At the LAK on r2SCAN geometries level, a Ga atom (bonded to 5 O; 3.38 Å from the defect) at an O vacancy (charge +2; the missing O was bonded to 3 Ga; nearest metals Ga at 2.0 Å, Ga at 2.0 Å, Ga at 2.3 Å, Ga at 2.8 Å and Ga at 3.0 Å) in amorphous ternary oxide containing indium and gallium in a mole ratio of 1 to 5 (remark: such values missed their lab check; a learned potential made the glass) shows a ⁷¹Ga NMR quadrupolar coupling parameter C_Q of 22.2 MHz. At the r2SCAN level, a Ga atom (bonded to 5 O at 1.85 to 1.97 Å) in amorphous ternary oxide containing gallium and zinc in a mole ratio of 2 to 1 (defect-free, melt-quenched sample 8) (remark: such values missed their lab check; a learned potential made the glass) shows a ⁷¹Ga NMR quadrupolar coupling parameter C_Q of -11.5 MHz and a ηQ of 0.58. At the r2SCAN level, a Ga atom (bonded to 4 O; 3.41 Å from the defect) at an O vacancy holding one H (charge +1; as H on metal; the missing O was bonded to 1 Ga and 2 Zn; nearest metals Ga at 1.8 Å, Zn at 1.9 Å, Zn at 2.6 Å, Zn at 3.4 Å and Ga at 3.4 Å) in amorphous ternary oxide containing gallium and zinc in a mole ratio of 1 to 2 (remark: such values missed their lab check; a learned potential made the glass) shows a ⁷¹Ga NMR quadrupolar coupling parameter C_Q of -18.5 MHz and a ηQ of 0.86. At the HSE06 on r2SCAN geometries level, a Ga atom (bonded to 4 O at 1.81 to 1.93 Å) in amorphous In-Ga-Zn-O (In:Ga:Zn = 1:4:1) (defect-free, melt-quenched sample 5) (remark: such values missed their lab check; a learned potential made the glass) shows a ⁷¹Ga NMR quadrupolar coupling parameter C_Q of -13.4 MHz. At the HSE06 on r2SCAN geometries level, a Ga atom (with a share of the trapped electrons; neighbours O at 1.91, 1.92 and 1.95 Å; nearest metal In at 2.67 Å; 1.71 Å from the defect) at an O vacancy with one H 3.5 Å away (charge -1; as H on metal; the missing O was bonded to 1 In and 2 Ga; the metals nearest to the vacant site are In at 1.5 Å, Ga at 1.7 Å, In at 2.6 Å, Ga at 2.9 Å and Ga at 3.2 Å) in amorphous In-Ga-Zn-O (In:Ga:Zn = 1:2:1) (remark: such values missed their lab check; a learned potential made the glass; metals trap two of the electrons, and in HSE06 such forms are almost never as stable as charge +1; the sign means little, as η is near 1) shows a ⁷¹Ga NMR quadrupolar coupling parameter C_Q of 27.1 MHz and a ηQ of 0.84. At the HSE06 on r2SCAN geometries level, a Ga atom (bonded to 5 O at 1.86 to 2.14 Å) in amorphous Ga-Zn oxide (Ga:Zn = 1:1) (defect-free, quenched sample 4) (remark: such values missed their lab check; a learned potential made the glass) shows a ⁷¹Ga NMR quadrupolar coupling parameter C_Q of 13.0 MHz. At the r2SCAN level, a Ga atom (bonded to 4 O at 1.79 to 1.92 Å) in amorphous ternary oxide containing indium and gallium in a mole ratio of 1 to 2 (defect-free, melt-quenched sample 5) (remark: such values missed their lab check; a learned potential made the glass) shows a ⁷¹Ga NMR quadrupolar coupling parameter C_Q of 21.0 MHz and a ηQ of 0.52. At the LAK on r2SCAN geometries level, a Ga atom (bonded to 5 O; 2.05 Å from the defect) at an O vacancy (charge 0; the missing O was bonded to 3 Ga and 1 Zn; nearest metals Ga at 1.6 Å, Ga at 1.8 Å, Ga at 2.1 Å, Zn at 2.7 Å and Ga at 3.5 Å) in amorphous ternary oxide containing gallium and zinc in a mole ratio of 5 to 1 (remark: such values missed their lab check; a learned potential made the glass) shows a ⁷¹Ga NMR quadrupolar coupling parameter C_Q of -13.7 MHz. At the LAK on r2SCAN geometries level, a Ga atom (bonded to 5 O; 3.64 Å from the defect) at interstitial H (charge -1; as H on metal; nearest metals Zn at 1.8 Å, Zn at 1.8 Å, Zn at 2.6 Å, Zn at 2.8 Å and Zn at 2.8 Å) in amorphous ternary oxide containing gallium and zinc in a mole ratio of 1 to 5 (remark: such values missed their lab check; a learned potential made the glass; usually not the lowest form at this charge) shows a ⁷¹Ga NMR quadrupolar coupling parameter C_Q of 10.1 MHz. At the HSE06 on r2SCAN geometries level, a Ga atom (bonded to 4 O; 3.36 Å from the defect) at an O vacancy with one H 2.5 Å away (charge -1; as H on metal; the missing O was bonded to 2 Ga and 1 Zn; the metals nearest to the vacant site are Ga at 1.4 Å, Zn at 1.6 Å, Ga at 2.9 Å, Ga at 3.4 Å and Zn at 3.4 Å) in amorphous In-Ga-Zn-O (In:Ga:Zn = 2:3:1) (remark: such values missed their lab check; a learned potential made the glass; metals trap two of the electrons, and in HSE06 such forms are almost never as stable as charge +1) shows a ⁷¹Ga NMR quadrupolar coupling parameter C_Q of -18.4 MHz. According to r2SCAN, a Ga atom (bonded to 5 O; 2.71 Å from the defect) at interstitial H (charge -1; as a hydroxyl; nearest metals Ga at 2.4 Å, Ga at 2.7 Å, Ga at 2.7 Å, In at 2.7 Å and In at 2.8 Å) in amorphous In-Ga-Zn-O (In:Ga:Zn = 1:3:2) (remark: such values missed their lab check; a learned potential made the glass; metals trap two of the electrons, and in HSE06 such forms are almost never as stable as charge +1) has a ⁷¹Ga NMR quadrupolar coupling parameter C_Q of 11.0 MHz and a ηQ of 0.45. At the HSE06 on r2SCAN geometries level, a Ga atom (bonded to 4 O at 1.82 to 1.89 Å) (the 4th highest in coupling of 4 such) in Ga2O3 in the amorphous state (defect-free, melt-quenched sample 8) (remark: such values missed their lab check; a learned potential made the glass) shows a ⁷¹Ga NMR quadrupolar coupling parameter C_Q of -23.6 MHz. According to r2SCAN, a Ga atom (bonded to 4 O at 1.84 to 1.87 Å) in amorphous In-Ga-Zn oxide (In:Ga:Zn = 3:2:1) (defect-free, quenched sample 5) (remark: such values missed their lab check; a learned potential made the glass) has a ⁷¹Ga NMR quadrupolar coupling parameter C_Q of -15.2 MHz and a ηQ of 0.25. At the LAK on r2SCAN geometries level, a Ga atom (bonded to 4 O and 1 H; to 4 O without the defect; 1.97 Å from the defect) at interstitial H (charge -1; as H on metal; nearest metals Zn at 1.9 Å, Ga at 2.0 Å, In at 2.1 Å, In at 3.1 Å and In at 3.1 Å) in amorphous In-Ga-Zn-O (In:Ga:Zn = 10:1:1) (remark: such values missed their lab check; a learned potential made the glass; usually not the lowest form at this charge) shows a ⁷¹Ga NMR quadrupolar coupling parameter C_Q of -9.6 MHz. According to r2SCAN, a Ga atom (bonded to 4 O; 3.58 Å from the defect) at interstitial H (charge +1; as a hydroxyl; nearest metals Zn at 2.4 Å, Zn at 2.4 Å, Zn at 2.6 Å, Ga at 2.8 Å and Zn at 2.8 Å) in amorphous In-Ga-Zn-O (In:Ga:Zn = 1:3:6) (remark: such values missed their lab check; a learned potential made the glass; includes a lasting rearrangement of the glass) has a ⁷¹Ga NMR quadrupolar coupling parameter C_Q of 27.4 MHz and a ηQ of 0.23. At the LAK on r2SCAN geometries level, a Ga atom (neighbours O at 1.91, 1.96, 1.97, 1.98 and 2.18 Å; H at 1.76 Å; nearest metal Zn at 2.91 Å; 1.76 Å from the defect) at interstitial H (charge -1; as H on metal; nearest metals Ga at 1.8 Å, In at 1.9 Å, Zn at 3.0 Å, In at 3.4 Å and In at 3.4 Å) in amorphous In-Ga-Zn-O (In:Ga:Zn = 3:1:1) (remark: such values missed their lab check; a learned potential made the glass; usually not the lowest form at this charge) shows a ⁷¹Ga NMR quadrupolar coupling parameter C_Q of 12.8 MHz and a ηQ of 0.39.